Calculated properties

orthorhombic AlV5(100) surface [Cmmm] (6.4 Å thick layer) was studied in BEEF-vdW, where its DOS within ~0.2 eV of EF equals 1.285 states/eV per atom.